DFT results

formula  space group  system  method  minimum eigenvalue of the acoustic tensor at 15% tensile strain [GPa]
cubic scandium trialuminide  Pm-3m  L1_2 phase, under uniaxial tensile stress along [111]  r2SCAN  13.2